DFT results

| Crystal | Space group | Theory | Result |
|---|---|---|---|
| hexagonal Laves phase Co3Mn2Ge | P63/mmc | DFT-r2SCAN | density 7.77 g/cm^3; decomposition energy (negative if stable) 77 meV per atom; atomisation energy per atom 4.25 eV/atom; DOS at the Fermi level 0.72 per eV per atom |
| CuZrNS | R-3m | DFT-r2SCAN | density 5.85 g/cm^3; atomisation energy per atom 5.61 eV/atom |
| VMg2N3 | Cmc21 | r2SCAN+rVV10 | density 3.30 g/cm^3; decomposition energy (negative if stable) -97 meV per atom; atomisation energy per atom 5.03 eV/atom |
| PtMn2Zn36CdTe40 | P1 | DFT-r2SCAN | density 5.67 g/cm^3; decomposition energy (negative if stable) 27 meV per atom; atomisation energy per atom 2.50 eV/atom |
| Au3Ta6N2 | P-31m | DFT-r2SCAN | density 16.69 g/cm^3; decomposition energy (negative if stable) 72 meV per atom; atomisation energy per atom 6.69 eV/atom; DOS at the Fermi level 0.51 per eV per atom |
| SnGeTeS | R3m | r2SCAN+rVV10 | density 5.55 g/cm^3; decomposition energy (negative if stable) 76 meV per atom; atomisation energy per atom 3.50 eV/atom |
| Ba5Sr2O9 | I4/mmm | DFT-r2SCAN | density 5.60 g/cm^3; decomposition energy (negative if stable) 36 meV per atom; atomisation energy per atom 4.98 eV/atom |
| CrW6Mo7Te28 | P-6 | r2SCAN+rVV10 | density 8.30 g/cm^3; decomposition energy (negative if stable) 34 meV per atom; atomisation energy per atom 4.15 eV/atom |